Computed values

According to DFT-PBE, cubic Ga-Zn compound Ga3Zn (#221) has a density of states within about 0.2 eV of the Fermi level of 0.330 states/eV per atom and a mean Fermi velocity of 15.41 10⁵ m/s. At the DFT-PBEsol level, trigonal Co-Ni-Cu compound Co2NiCu2 (#156) (ε_[0001] = -1.5%, uniaxial) shows a density of states within about 0.2 eV of the Fermi level of 0.835 states/eV per atom, a spin polarisation near the Fermi level of -59.64 %, a largest spin moment on one atom of 1.605 μB, an energy relative to the unstrained cell of 2.402 meV/atom and a uniaxial stress, positive in tension of -4.889 GPa. According to SCAN, LaCu2Si (R-3m) has a density of states within about 0.2 eV of the Fermi level of 0.547 states/eV per atom and a mean Fermi velocity of 4.994 10⁵ m/s. According to DFT-PBEsol, MnCoTi2O6 (R3) has a density of states within about 0.2 eV of the Fermi level of 0.389 states/eV per atom, a spin polarisation near the Fermi level of 96.93 % and a largest spin moment on one atom of 3.701 μB. At the DFT-r2SCAN level, TiVSi2 (Pmmm) (+2.4% shear strain between [100] and [010]) shows a density of states within about 0.2 eV of the Fermi level of 0.641 states/eV per atom, a mean Fermi velocity of 4.145 10⁵ m/s, an energy relative to the unstrained cell of 4.201 meV/atom and a shear stress of 4.179 GPa. At the WC level, cubic Cr (#229) shows a density of states within about 0.2 eV of the Fermi level of 0.683 states/eV per atom and a mean Fermi velocity of 5.420 10⁵ m/s. According to DFT (LDA), InGe (F-43m) has a density of states within about 0.2 eV of the Fermi level of 0.634 states/eV per atom, a mean Fermi velocity of 7.280 10⁵ m/s, an elastic constant C11 of 46.04 GPa, an elastic constant C12 of 49.64 GPa and an elastic constant C44 of -0.05 GPa. According to PBE+D3(BJ), CdHgO2 (P4/mmm) (+2.4% biaxial strain in the (001) plane) has a density of states within about 0.2 eV of the Fermi level of 0.153 states/eV per atom and a mean Fermi velocity of 3.869 10⁵ m/s. According to DFT (LDA), a sheet of ReMoS4 has a density of states within about 0.2 eV of the Fermi level of 0.476 states/eV per atom. At the DFT-PBEsol level, hexagonal Au-Ag-Co-In compound AuAgCo2In2 (#187) (remark: not the ground state; doubtful) shows a density of states within about 0.2 eV of the Fermi level of 0.974 states/eV per atom. According to DFT-PBEsol, trigonal TiMoS2Se2 (#156) (remark: doubtful) has a density of states within about 0.2 eV of the Fermi level of 0.227 states/eV per atom. According to DFT-r2SCAN, LuAl3 (Pm-3m) (on the lattice of ScAl3) has a density of states within about 0.2 eV of the Fermi level of 0.272 states/eV per atom and a mean Fermi velocity of 8.786 10⁵ m/s. At the DFT-PBEsol level, Be2Ir4GaAl (R-3m) (-1.6% biaxial strain in the (0001) plane) shows a density of states within about 0.2 eV of the Fermi level of 0.261 states/eV per atom, an energy relative to the unstrained cell of 8.782 meV/atom and a mean in-plane stress, positive in tension of -7.062 GPa. According to PW91, hexagonal Ta2HfN3 (tantalum hafnium nitride) (#174) (constrained to the Ta2NbN3 lattice) has a density of states within about 0.2 eV of the Fermi level of 0.232 states/eV per atom. At the SCAN level, hexagonal Hf3GeSn2 (#187) shows a density of states within about 0.2 eV of the Fermi level of 0.425 states/eV per atom. According to DFT-r2SCAN, tetragonal Sr2TiNbO6 (strontium titanium niobium oxide) (#123) (P = 9 GPa) has a density of states within about 0.2 eV of the Fermi level of 0.190 states/eV per atom. According to DFT-PBEsol, rhombohedral Li2V2O3Te3 (#146) has a density of states within about 0.2 eV of the Fermi level of 0.323 states/eV per atom and a spin polarisation near the Fermi level of 56.45 %. According to DFT-r2SCAN, orthorhombic ordered Hf0.5Ti0.5Se2 (#65) (P = 6 GPa) has a density of states within about 0.2 eV of the Fermi level of 0.109 states/eV per atom and an enthalpy relative to the R-3m structure of -160.7 meV/atom. According to PW91, rhombohedral Co-Fe compound CoFe (#166) has a density of states within about 0.2 eV of the Fermi level of 1.434 states/eV per atom, a mean Fermi velocity of 2.687 10⁵ m/s, a spin polarisation near the Fermi level of -4.27 % and a largest spin moment on one atom of 2.146 μB. Experiment gives CoFe (ordered CsCl type, Pm-3m) an ordered moment of 3.05 μB (for Fe, approximate). At the r2SCAN+rVV10 level, CoNiGe2 (Pmn21) shows a density of states within about 0.2 eV of the Fermi level of 0.321 states/eV per atom. At the DFT (LDA) level, rhombohedral TiNiSi4 (titanium nickel silicide) (#166) shows a density of states within about 0.2 eV of the Fermi level of 0.343 states/eV per atom. According to DFT-PBEsol, W5Co (Cmmm) has a density of states within about 0.2 eV of the Fermi level of 0.907 states/eV per atom, a spin polarisation near the Fermi level of -18.71 % and a largest spin moment on one atom of 1.237 μB. According to SCAN, Heusler VFe2Si has a density of states within about 0.2 eV of the Fermi level of 0.748 states/eV per atom, a mean Fermi velocity of 1.700 10⁵ m/s, a spin polarisation near the Fermi level of 88.46 % and a largest spin moment on one atom of 0.690 μB. According to DFT (LDA), WP2 (C2/m) (-1.2% uniaxial strain along [001]) has a density of states within about 0.2 eV of the Fermi level of 0.276 states/eV per atom, an energy relative to the unstrained cell of 2.198 meV/atom and a uniaxial stress, positive in tension of -3.748 GPa.